Calculations on a (0 1 0)-oriented Ba<sub>2</sub>CuGeSi<sub>2</sub> surface (Fmmm, no. 69) with r²SCAN yield a work function Φ of 1.83 eV.

Calculations on the (111) surface of Pd4InGe (Pnma) with r²SCAN yield a work function Φ of 4.53 eV.

Calculations on the (31-1) surface of Zr2Nb2C3 (C2/m) with r²SCAN+rVV10 yield a work function Φ of 3.85 eV.

With r²SCAN, we obtain for a (1 0 -1)-oriented Sm<sub>2</sub>Mo<sub>2</sub>C<sub>3</sub> surface (C2/m, no. 12) a work function Φ of 3.93 eV.